According to RPBE//r²SCAN+rVV10, the etch reaction ScF3(s) + H(Me2amd)(g) → ScF2(Me2amd)(g) + HF(g) (Me2amd = N,N'-dimethylacetamidinate) of ScF₃(s) in Pm-3m (remark: only r2SCAN+rVV10 has a lab check's verdict) has an overall reaction energy per atom removed of 2.57 eV. According to LC-ωPBE-D3(BJ)/SMD//B3LYP-D4, the aqueous cleavage of the Sb-O bond of Sb(OH)2-OSb(OH)2 (a cluster model of the native oxide of a III-V compound of Sb) by acid hydrolysis with H3O⁺ (with 3 extra explicit water molecules and 1 M etchant, via an associative route) (remark: this method missed its lab check; no saddle was found, so a constrained structure stands in for it; in ωB97M-V/SMD it lies below a neighboring minimum, so is no barrier from that side; probably too high, as the hydronium must stay beside the bond) has a fourth transition-state free energy with respect to infinitely separated reactants (antimony–oxygen bond cleavage, 25 °C) of 23.4 kJ/mol. At the r²SCAN+rVV10 level, one H2O molecule in non-crystalline silicon oxycarbide containing 9 atom % C but no H (simulation cell Si₄₂C₁₀O₆₄) (bottleneck of one cell, d(center–nearest atom) = 2.4 Å in the unperturbed host, guest–host d_min = 1.98 Å for H···O) (remark: not checked against measurements; the glass is a bond-switching model; for the intact gas, which may also react with the glass; the gas only turns or shifts at the saddle; the top is approximate, as no saddle converged) shows an activation energy for permeation, from the gas phase to the top of the easiest path through the glass of -0.12 eV, a migration barrier from the lowest-energy site to the highest saddle point on the most favorable path through the glass of 0.70 eV and a ZPE-corrected minus uncorrected permeation barrier of 0.08 eV. At the r²SCAN level, an In atom (bonded to 5 O; 3.89 Å from the defect) at an O vacancy (charge 0; the missing O was bonded to 3 In; nearest metals In at 1.5 Å, In at 1.9 Å, In at 2.9 Å, In at 3.5 Å and In at 3.7 Å) in amorphous indium gallium zinc oxide with an atomic ratio of In:Ga:Zn = 4:1:1 (remark: such values missed their lab check, which had only other elements; a learned potential made the glass; the structure isn't a minimum in HSE06) shows a C_Q (e²qQ/h) of ¹¹⁵In of -255 MHz and a quadrupolar asymmetry parameter η_Q of 0.52.